DFT results

Within r2SCAN+rVV10, an unsupported (001) nanosheet comprising 6 cationic layers of orthorhombic Pca21-HfO2 (polar axis along c, 1×2 cell of 52 Å² with 1 Ca on Hf sites in the middle layers, 1 O vacancy, and 2 each of OH⁻ added on the positive face and H⁺ on the negative face) (remark: not checked against measurements) is found to have a solution energy (taking up rock-salt CaO and giving off monoclinic HfO2) of 0.017 eV per Ca.